DFT results

crystal & space group & system & theory & remark & result \\
\hline
β-molybdenum digermanide & - & substitutional Nb impurity at the Mo site, 1 in 9 & HSE06 & - & density of states within about 0.4 eV of the Fermi level 0.184 states/eV per atom \\
ordered Cu₂MgSi₀.₅Ge₀.₅Se₁.₅S₂.₅ & Cm & - & PBEsol & - & mean electron effective mass 0.17 electron masses \\
K3NbSe2Te2 & Fmm2 & (110) surface, 20.2 Å film & r²SCAN & - & electron affinity 3.8 eV \\
Hf₂Mg₃N₆Ta(100) surface & C2/m & 19.9 Å film & r²SCAN & - & density of states within about 0.2 eV of the Fermi level 0.159 states/eV per atom \\
BPt₂(010) surface & Pnnm & 13.9 Å film & r2SCAN+SOC & - & work function 5.1 eV \\
AlFe₂Ge & Fm3̄m & - & r2SCAN+rVV10 & - & density of states within about 0.4 eV of the Fermi level 0.761 states/eV per atom; spin polarisation near the Fermi level -26.44 %; largest spin moment on one atom 0.160 μB \\
MoV & Pm3̄m & - & vdW-DF3-opt2 & - & elastic constant C44 53.11 GPa; Poisson's ratio (Hill average) 0.357; longitudinal speed of sound in a polycrystal 6.249 km/s; transverse speed of sound in a polycrystal 2.950 km/s; elastic Debye temperature 408.4 K \\
AlMoV₄ & P4/mmm & substitutional Tl impurity at the Al site, 1 in 4 & PET-OMAD-S (machine-learned potential) & - & substitution energy 1.5 eV \\
Ag₂InSnTe₄ & I4̄2m & substitutional Bi impurity at the Ag site, 1 in 8 & r²SCAN & - & density of states within about 0.4 eV of the Fermi level 0.258 states/eV per atom \\
ordered Cd₀.₅Hg₀.₅Se(010) surface & Cm & 8.7 Å film & HSE06 & - & calculated smallest direct gap 1.648 eV \\
Br₄HgNa₂ & Cmmm & neutral Hg monovacancy, 28-atom cell & r2SCAN+D4 & - & net spin moment of the cell 2 μB; largest spin moment on one atom 0.192 μB \\
PdPtTe₄ & - & film with its surfaces parallel to the (110) planes, about 12 Å thick (on the ordered crystal's own axes), with Se for the outermost Te & HSE06 & - & calculated band gap 0.0 eV \\
CrIrGa2 & Fm-3m & (110) surface, 8.5 Å film & HSE06 & - & calculated band gap 0.0 eV \\
S₂Se₂SnZr & Cc & neutral Se monovacancy (next to 2 Sn and 1 Zr), 24-atom cell, from the pure elements & r²SCAN & - & formation energy 1.1 eV \\
PtB & - & (11-20) film, about 9 Å thick, with Ni for the outermost Pt & HSE06 & - & density of states within about 0.2 eV of the Fermi level 0.126 states/eV per atom \\
CSn₃Zr₅ & P6₃/mcm & substitutional In impurity at the Sn site, 1 in 12 & r²SCAN & - & substitution energy 0.6 eV \\
AgCuGa₂SeTe₃ & P1 & - & PBEsol & - & formation energy -0.3 eV per atom \\
FeSi-type AlPt & - & substitutional Bi impurity at the Pt site, 1 in 16 & r2SCAN+SOC & doubtful: it includes the strain energy of another functional's geometry & substitution energy 5.5 eV \\
Cu₂GaY₂(010) surface & C2/c & 5.4 Å film & r2SCAN+SOC & - & work function 3.2 eV \\
Mo2V2S3Te5 & P3m1 & neutral Mo vacancy (site 1 of 2), 36-atom cell & HSE06 & - & density of states within about 0.4 eV of the Fermi level 0.274 states/eV per atom; spin polarisation near the Fermi level -10.68 %; net spin moment of the cell 6.641 μB; largest spin moment on one atom 1.619 μB \\
Mo₂NiRh & Pmmm & neutral Ni on the Mo site, 32-atom cell & HSE12 & - & density of states within about 0.4 eV of the Fermi level 0.514 states/eV per atom \\
Mg₅Pt₃(101) surface & I4/mcm & 7.0 Å film & r²SCAN & - & work function 3.7 eV \\
PtRh(110) surface & I4₁/amd & 9.5 Å film & r2SCAN+SOC & - & surface energy 2.3 J/m² \\
BaCu₂O₂ & I4₁/amd & substitutional Au impurity at the Cu site, 1 in 12 & AM05 & doubtful: it includes the strain energy of another functional's geometry & substitution energy 0.4 eV \\
Ga₃Ge₂Y₃Zn(101̄0) surface & P6̄2m & 6.1 Å film & r²SCAN & - & surface energy 1.0 J/m² \\
FIRb(101) surface & I4/mmm & 8.1 Å film & HISS+SOC & - & calculated band gap 2.9 eV \\
CoPd₃Se₆ & R3̄ & - & HSE06 & - & elastic constant C33 62.30 GPa; elastic constant C44 8.54 GPa; Poisson's ratio (Hill average) 0.393; longitudinal speed of sound in a polycrystal 3.365 km/s; transverse speed of sound in a polycrystal 1.414 km/s; elastic Debye temperature 176.3 K \\
ordered Mg₀.₂₅Zn₀.₇₅O & P2₁/m & - & MACE-MPA-0+D3(BJ) (machine-learned potential) & - & volume 10 Å³ per atom \\
La5SnGe2 & Fmmm & neutral La vacancy (8-fold site), 32-atom cell & HISS & - & density of states within about 0.4 eV of the Fermi level 0.676 states/eV per atom \\
Hf₂N₄VZr(112̄0) surface & R3m & 7.9 Å film & r2SCAN+SOC & - & density of states within about 0.2 eV of the Fermi level 0.509 states/eV per atom \\
Al₃HfNi₄ & R3̄m & neutral Ni on the Hf site, 32-atom cell & r²SCAN & - & mean outward shift of the defect site's first shell of neighbours -0.073 Å; largest shift of a host atom 0.102 Å \\
thulium vanadate(001) surface & I4₁/a & 5.5 Å film & PBEsol & - & mean distance to the nearest neighbour 1.795 Å; distance between the film's outermost nuclei 4.521 Å; shortest distance between two atoms 1.682 Å \\